DFT results

r2SCAN+rVV10 gives zinc tin antimonide (F$\bar{4}$3m) a density ρ of 5.72 g/cm^3, an energy above the convex hull of competing phases of 39 meV per atom, a cohesive energy of the solid of 2.73 eV per atom and a N(E$_{F}$) of 0.10 per eV per atom. When ZnSnSb2 (sphalerite, F-43m) is measured, the density is 5.67 g/cm³. rev-vdW-DF2 predicts that BiCd2Cl7 (P21) has a density ρ of 3.73 g/cm^3 and an energy above the convex hull of competing phases of 57 meV per atom. r²SCAN gives Mn$_{3}$Ru$_{3}$GaGe (P$\bar{6}$m2) a density ρ of 9.07 g/cm^3, a cohesive energy of the solid of 4.53 eV per atom and a N(E$_{F}$) of 0.468 per eV per atom. r²SCAN predicts that ScInN2 (P-3m1) (no spin) has a density ρ of 6.50 g/cm^3 and a cohesive energy of the solid of 5.05 eV per atom.